Simulation summary

Within optPBE-vdW, Ti4ZrSe10 [P-3m1] is found to have an E_form of -1.2 eV atom⁻¹.

Within DFT-r2SCAN, TaNbPdS6 [Cm] (remark: doubtful: it includes the strain energy of another functional's geometry) is found to have an E_form of -1.0 eV atom⁻¹.

U2NBiTe2 [P-4m2, tetragonal] was studied in SOGGA (remark: doubtful: it includes the strain energy of another functional's geometry), where its E_form equals 0.1 eV atom⁻¹.

AgPt [P4/mmm] was studied in WC, where its E_form equals 0.1 eV atom⁻¹.

As measured, HgS (phase not stated) has a formation enthalpy of -58.2 kJ/mol, or -0.302 eV/atom (298 K). Within PET-OMAD-S (machine-learned potential), HgS [R3m, rhombohedral] is found to have an E_form of -0.2 eV atom⁻¹.

Within DFT-r2SCAN, MoRb2Br5I [I4mm, tetragonal] is found to have an E_form of -1.4 eV atom⁻¹.

Within AM05, Ni3V2 [Cmcm, orthorhombic] (remark: doubtful: it includes the strain energy of another functional's geometry) is found to have an E_form of -0.2 eV atom⁻¹.

Within DFT-PBEsol, Mo2NiSi2 [C2/m, monoclinic] is found to have an E_form of -0.4 eV atom⁻¹.

Within mBEEF, WHf2S4Se2 [P3m1] (remark: doubtful: it includes the strain energy of another functional's geometry) is found to have an E_form of -1.1 eV atom⁻¹.

Ca2MgHgAs4 [I-4m2] was studied in mBEEF (remark: doubtful: it includes the strain energy of another functional's geometry), where its E_form equals -0.7 eV atom⁻¹.

Within DFT-PBEsol, MnFeHfGa2 [I-4m2] is found to have an E_form of -0.2 eV atom⁻¹.

Within BLYP, CuIr2Zr2 [C2/c, monoclinic] (remark: doubtful: it includes the strain energy of another functional's geometry) is found to have an E_form of -0.7 eV atom⁻¹.

Within GAM, Ni3MnS4 [P-43m, cubic] is found to have an E_form of -0.2 eV atom⁻¹.

TiCs2F2Br4 [C2/m, monoclinic] was studied in DFT-HSE06, where its E_form equals -2.3 eV atom⁻¹.

Within BLYP, CoRuSr2O6 [C2/m, monoclinic] (remark: doubtful: it includes the strain energy of another functional's geometry) is found to have an E_form of -1.8 eV atom⁻¹.

PdPtNi2Si4 [P1] (P1 order with 33% unlike pairs) was studied in optB88-vdW (remark: doubtful: it includes the strain energy of another functional's geometry), where its E_form equals -0.5 eV atom⁻¹.